Compound	Space group	System	Method	Remark	Result
alpha-Ta<sub>2</sub>C	P-3m1	-	optB88-vdW//rev-vdW-DF2	not checked against measurements	Δ<sub>f</sub>G at T = 200 °C within the harmonic approximation -0.611 eV/atom; Δ<sub>f</sub>G at T = 300 °C within the harmonic approximation -0.606 eV/atom; Δ<sub>f</sub>G at T = 400 °C within the harmonic approximation -0.601 eV/atom
MgO	-	point defect Cr<sub>i</sub>	DD-RSH-CAM	a lower state may be missing; the guest may have taken a host atom's site; this method missed its lab check	most positive stable charge state 3 e
Hf<sub>0.75</sub>Zr<sub>0.25</sub>O<sub>2</sub> (polar orthorhombic Pca2₁) doped with La on 6.25% of the cation sublattice and charge-balanced by vacancies on 1.56% of O sites	-	stress-free, one quasi-random Hf23Zr7La2O63 cell	DFT (PBEsol)	not checked against measurements	arithmetic mean of the Voigt and Reuss bulk moduli 201 GPa; arithmetic mean of the Voigt and Reuss shear moduli 99 GPa
Mo(CH<sub>3</sub>)Cl<sub>3</sub>* on Mo(111)	-	-	rev-vdW-DF2	some starts fell apart, so it may be short-lived	shortest bond between an Mo atom of the adsorbate and an Mo atom of the surface 2.51 angstrom; minimum adsorbate–surface C–Mo distance 2.31 angstrom; minimum adsorbate–surface H–Mo distance 2.15 angstrom; minimum adsorbate–surface Cl–Mo distance 2.37 angstrom; r(Mo–C) within the adsorbate 2.31 angstrom; maximum C-H bond length within the adsorbate 1.14 angstrom
SiCl<sub>4</sub> on amorphous SiO<sub>2</sub> bearing 2.1 nm⁻² –OSi(CH3)3 and 2.1 nm⁻² OH	-	coverage 0.69 per nm², intact	HSE06-D3//r²SCAN+rVV10	not checked against measurements; one small patch, and a learned potential made the glass	energy of adsorption, negative when adsorption is favorable -0.56 eV
amorphous MoO<sub>3</sub> surface bearing 4.1 OH groups per square nanometer, a model of the native oxide on Mo metal	-	reaction O-H* + Mo(cht)(CO)3 → O-Mo(CO)3(cht·H)* (Mo(cht)(CO)3 = tricarbonyl(cycloheptatriene)molybdenum), 1.46 nm² cell, gas at 10 Pa	transition-state theory on optB88-vdW//r²SCAN+rVV10	r2SCAN+rVV10 missed its lab check on sticking probabilities; an electron probably moves on adsorption; its electronic state is in doubt; one patch of a glass that a learned potential made; with estimated vibrations	log10 of the rate constant from the adsorbed state in s⁻¹ at 250 °C -7.5
amorphous InGaZnO_x (In/Ga/Zn molar ratio 1/1/4)	-	10 O atoms (those within 4 Å of the defect) at interstitial H (charge -1; as H on metal; nearest metals Ga at 1.6 Å, In at 2.2 Å, Zn at 2.5 Å, In at 3.4 Å and Ga at 3.5 Å)	r2SCAN meta-GGA	not checked against measurements; a learned potential made the glass; usually not the lowest form at this charge; includes a lasting rearrangement of the glass; without the cell's charged background, about 0.2 eV higher per unit of positive charge	average defect-induced change in the initial-state O 1s binding energy of the same atoms -0.03 eV
TiN(111)/orthorhombic Hf<sub>0.5</sub>Zr<sub>0.5</sub>O<sub>2</sub>/TiN(111) stack	-	Zr atom (bonded to 4 O at 2.18 to 2.74 Å, 1 N at 2.19 Å and 1 Al at 3.12 Å; bonded to the added Al; 2.5 Å into the orthorhombic Hf0.5Zr0.5O2 from the electrode's outer plane that the polarization points towards) at Al on Ti's site (in the electrode's outer plane that the polarization points towards) in a stack	PBEsol ΔSCF on r²SCAN geometries	atoms' shifts narrowly missed their lab check; one small model of the interface; includes a wider rearrangement of the stack; atoms move off their sites; the stack's own moments are left out; without the defect, a final state screened by an electron from the metal, up to 1 eV under the poorly screened one; a final state screened by an electron from the metal, up to 1 eV under the poorly screened one	E<sub>B</sub>(Zr 3d, with defect) − E<sub>B</sub>(Zr 3d, same atom without defect) -0.23 eV; Zr 3d binding-energy shift excluding final-state screening, vs. the same atom with no defect -0.28 eV; ΔE<sub>B</sub>^final(Zr 3d), screening term only, vs. the same atom without the defect 0.05 eV
hydroxylated monoclinic ZrO<sub>2</sub>(-111) surface (4.5 bridging OH/nm²)	-	Cl atom (bonded to Zr of the surface; accepting an H bond from O) of reacted SiHCl3 (split into Cl2HSi (on O and Zr) and Cl (on Zr)), coverage 0.75 per nm²	PBEsol ΔSCF on r²SCAN+rVV10 geometries	not checked against measurements; other products may be lower	ΔBE(Cl 2p3/2) vs. Cl bonded to Si in SiHCl<sub>3</sub>(g) -3.45 eV
YPd2Al	P63/mmc	r2SCAN structure	HSE06 hybrid DFT	-	average Fermi velocity 7.24 ×10⁵ m/s
clean (0001) facet of Ru	-	reaction HfCp(OMe)3 → C8H13HfO3* + H* (by C-H scission; HfCp(OMe)3 = (cyclopentadienyl)trimethoxohafnium) at a full inhibitor layer of bis(dimethylamino)dimethylsilane (bound by SiMe2(NMe2)2 → SiC6H17N2* + ½ H2; 1.9 per nm²), less one molecule per cell,, 1.57 nm² cell, gas at 10 Pa	transition-state theory on optB88-vdW//r²SCAN+rVV10	not checked against measurements; with estimated vibrations	activation energy for reaction out of the adsorbed state from the Arrhenius equation at 250 °C 0.70 eV; log10 of the rate constant from the adsorbed state in s⁻¹ at 250 °C 6.3; common logarithm of the rate coefficient for the reverse process (per second) at 250 °C 7.6; log10 of the reactive sticking probability at 250 °C -3.1
Mo interstitial in a-Zr<sub>2</sub>Al<sub>2</sub>O<sub>7</sub>	-	charge 0, mean over cells' lowest sites	r2SCAN meta-GGA	a learned potential made the glass	net atomic charge of Mo from Bader analysis 0.85 e; net spin moment 0 Bohr magnetons
TiO<sub>2</sub> in the rutile structure with Ca on 1 of the Ti sites and 1 O site left vacant in 8 formula units	-	lowest arrangement found, stress-free, space group Cm, the ideal rutile cell's axes a ≤ b	DFT (PBEsol)	not checked against measurements; undoped rutile TiO2 comes out much too soft; includes local shifts around the defects	mean Ti polar displacement ⟨u<sub>a</sub>⟩ 0.015 angstrom; mean Ti polar displacement along the b axis 0.015 angstrom; site-averaged Ti polar displacement δ<sub>c</sub> 0.007 angstrom; ionic polarization P<sub>ion</sub> (nominal charges) 1.5 μC/cm2
amorphous In-Ga-Zn oxide (In:Ga:Zn = 4:1:1)	-	O atom (bonded to 3 In; 3.16 Å from the defect) at an O vacancy (charge +2; the missing O was bonded to 1 In, 1 Ga and 2 Zn; nearest metals In at 2.3 Å, Zn at 2.4 Å, Zn at 2.5 Å, Ga at 3.1 Å and Zn at 3.2 Å)	HSE06 on r²SCAN geometries	such values missed their lab check; a learned potential made the glass; includes a lasting rearrangement of the glass	NQCC C_Q for ¹⁷O 5.95 MHz
the reaction MoCl4* → MoCl3* + Cl* on Si-terminated Mo3Si(110)	-	-	harmonic transition-state theory on RPBE//rev-vdW-DF2	it probably has a faster way to split	log10 k<sub>f</sub>(200 °C) in s⁻¹ 10.9; log10 k<sub>f</sub>(300 °C) in s⁻¹ 11.3; log10 k<sub>f</sub>(400 °C) in s⁻¹ 11.5; log10 of the backward rate constant in site⁻¹ s⁻¹ at 300 °C and unit coverages 6.8; log10 of the fraction of gas-phase collisions with the surface that lead to reaction at 300 °C 0.0
Sc2Os5B4	Pbam	r2SCAN structure, axes c < a < b	r2SCAN meta-GGA	-	Sharvin conductance per unit area through the (001) plane 0.139 ×10¹⁵ S/m²; Sharvin conductance per unit area through the (100) plane 0.0983 ×10¹⁵ S/m²; Sharvin conductance per unit area through the (010) plane 0.167 ×10¹⁵ S/m²; Sharvin conductance per unit area through the (110) plane 0.133 ×10¹⁵ S/m²; Sharvin conductance per unit area through the (101) plane 0.135 ×10¹⁵ S/m²; Sharvin conductance per unit area through the (011) plane 0.144 ×10¹⁵ S/m²